DFT results

We ran ωB97X-D3(BJ) on the protonolysis reaction Ta(OH)3I2(g) + H2O(g) → Ta(OH)4I(g) + HI(g) and found that its Ta-O distance (new bond in the first product) is 1.90 Å, its Ta-O Mayer bond order (new bond in the first product) is 1.18, its Hirshfeld charge on the Ta in the first product is 0.80 e, its H-I distance (new bond in the second product) is 1.61 Å and its H-I Mayer bond order (new bond in the second product) is 0.99.

We ran ωB97X-D3(BJ) on the protolysis reaction TaI5(g) + CH3CH(CH3)OH(g) → Ta(CH3CH(CH3)O)I4(g) + HI(g) and found that its Ta-O distance (new bond in the first product) is 1.83 Å, its Ta-O Mayer bond order (new bond in the first product) is 1.31, its Hirshfeld charge on the Ta in the first product is 0.44 e, its H-I distance (new bond in the second product) is 1.61 Å and its H-I Mayer bond order (new bond in the second product) is 0.99.

When transition state 2 of the aqueous-phase TaO(OH)2-OTaO(OH)2 + HF reaction (Ta–O scission, cluster model of Ta2O5) (1 further explicit water, etchant at 1 mol/L, a path on which the metal first binds the new group; at this point: Ta-O breaks) is calculated with B3LYP-D4/C-PCM, the Ta-O distance (bond to the leaving group) is 3.105 Å and the magnitude of the imaginary frequency is 76 cm-1.

When INT1 for F⁻-mediated Ta–O bond cleavage in TaO(OH)2–OTaO(OH)2 (Ta2O5 cluster model) in water (6 further explicit waters, etchant at 1 mol/L, a path on which the metal first binds the new group; at this point: with the bond whole and a new group other than water on the metal) is calculated with B3LYP-D4/C-PCM, the Ta-O distance (bond to the leaving group) is 1.985 Å, the Ta-F distance (new bond) is 1.996 Å and the angle between the new bond and the bond to the leaving group is 87 degrees.